Computed values

a-InGaZnO₄ (low density, 5.53 g/cc), O atom (bonded to 2 In and 1 Ga; 3.76 Å from the defect) at interstitial H (charge +1; as a hydroxyl; nearest metals Ga at 2.3 Å, Ga at 2.3 Å, Zn at 2.5 Å, In at 2.9 Å and In at 3.0 Å) by LAK on r2SCAN geometries (remark: such values missed their lab check; a learned potential made the glass; includes a lasting rearrangement of the glass) -> quadrupole coupling C_Q of ¹⁷O 5.05 MHz
alpha-quartz silicon(IV) oxide [#154], sodium interstitial defect (Naᵢ), overall spin moment 1 μB when the defect charge is 0, 0 μB when it is -1, metastable arrangement when it is -1 by HSE (remark: one charge is never the lowest (negative U); such energies were too low in their lab check) -> vertical photoionization energy (electron release from charge -1) 4.79 eV, vertical emission energy if radiative (hole capture at charge -1) 3.03 eV